DFT results

crystal & system & theory & remark & result \\
\hline
B–Sr pair (neutral atoms, isolated) & lowest state found, φ defined by V(r) = (Z_1Z_2e²/4πε_0r)φ(r) & scalar-relativistic r2SCAN & not checked against measurements & screening function at r = 0.4 Å 0.121; screening function at r = 0.45 Å 0.0988; screening function at r = 0.5 Å 0.0817; screening function at r = 0.6 Å 0.0581; screening function at r = 0.7 Å 0.0427; screening function at r = 0.8 Å 0.0312 \\
dissociation of adsorbed CH$_2$CH into adsorbed CH$_2$C and H on Ir(111) & - & optB88-vdW//rev-vdW-DF2 & not checked against measurements & ΔE$_{rxn}$ (species adsorbed separately) -0.39 eV \\
bare Si0.5Ge0.5(100), with buckled dimers (p(2×2)) & C atom (in C4H10Al; bonded to 2 H, C and Al; one of 2 alike) of reacted AlEt3 (split into C4H10Al (on Ge) and C2H5 (on Si)), coverage 0.82 per nm² & r2SCAN ΔSCF on r2SCAN+rVV10 geometries & its lab check passed, but had no case like this; one random arrangement of the alloy; other products may be lower & E$_B$(C 1s) (adsorbate-free surface E$_{vac}$ = 0, calibrated to one experimental line) 288.53 eV \\
Mo(110), with half a layer of O in threefold hollows (2×1) & surface Mo atom (bonded to 2 O and 10 Mo, and to C of the adsorbate; 1.2 Å below the adsorbate-free surface's top heavy atom) beside reacted W(CO)6 (split into C5O5W (on Mo and O) and CO (on Mo)), coverage 0.89 per nm² & r2SCAN on r2SCAN+rVV10 geometries & other products may be lower & ground-state Bader charge of Mo 0.66 e; Bader charge of Mo with the core hole (hole charge included) 0.20 e \\